Calculated properties

## LaSeS (P2₁/c, No. 14)
DFT (r2SCAN) results
formation energy ΔEcp relative to the most competing phases: -13 meV atom⁻¹

## hafnium tungstate (C2/c, No. 15)
hybrid DFT (HSE06) results
net spin moment: 0.00 μ_B/atom